Calculated properties

Compound  Space group  Functional  Result
La4SbPTe2  P2/m  r2SCAN+rVV10  interband part of Im ε(ω) at a photon energy of 0.5 eV 13; interband part of Im ε(ω) at a photon energy of 0.75 eV 7.4; interband part of Im ε(ω) at a photon energy of 1 eV 3.8; interband part of Im ε(ω) at a photon energy of 1.25 eV 1.8; interband part of Im ε(ω) at a photon energy of 1.5 eV 1.1; interband part of Im ε(ω) at a photon energy of 2 eV 3.7
Ba2Sr2Ga3  C2/m  r²SCAN  interband part of Im ε(ω) at a photon energy of 3 eV 6.3; interband part of Im ε(ω) at a photon energy of 5 eV 3.5
MgCrNi6  P4/mmm  r²SCAN  interband part of Im ε(ω) at a photon energy of 0.5 eV 57; interband part of Im ε(ω) at a photon energy of 0.75 eV 66; interband part of Im ε(ω) at a photon energy of 1 eV 58; interband part of Im ε(ω) at a photon energy of 1.25 eV 48; interband part of Im ε(ω) at a photon energy of 1.5 eV 50; interband part of Im ε(ω) at a photon energy of 2 eV 34
Fe7PtN2  Fm-3m  r²SCAN  interband part of Im ε(ω) at a photon energy of 3 eV 13; interband part of Im ε(ω) at a photon energy of 5 eV 8.6
Ti4NiPd  P4/mmm  r²SCAN  interband part of Im ε(ω) at a photon energy of 3 eV 13; interband part of Im ε(ω) at a photon energy of 5 eV 10
Mg7Al3  C2/m  r²SCAN  interband part of Im ε(ω) at a photon energy of 0.5 eV 124; interband part of Im ε(ω) at a photon energy of 0.75 eV 83; interband part of Im ε(ω) at a photon energy of 1 eV 65; interband part of Im ε(ω) at a photon energy of 1.25 eV 52; interband part of Im ε(ω) at a photon energy of 1.5 eV 41; interband part of Im ε(ω) at a photon energy of 2 eV 19
Rh4PtZn5  P4/mmm  r²SCAN  interband part of Im ε(ω) at a photon energy of 0.5 eV 53; interband part of Im ε(ω) at a photon energy of 0.75 eV 23; interband part of Im ε(ω) at a photon energy of 1 eV 16; interband part of Im ε(ω) at a photon energy of 1.25 eV 15; interband part of Im ε(ω) at a photon energy of 1.5 eV 13; interband part of Im ε(ω) at a photon energy of 2 eV 15
Mg6AgZn2  P-3m1  r²SCAN  interband part of Im ε(ω) at a photon energy of 0.5 eV 90; interband part of Im ε(ω) at a photon energy of 0.75 eV 56; interband part of Im ε(ω) at a photon energy of 1 eV 96; interband part of Im ε(ω) at a photon energy of 1.25 eV 63; interband part of Im ε(ω) at a photon energy of 1.5 eV 33; interband part of Im ε(ω) at a photon energy of 2 eV 18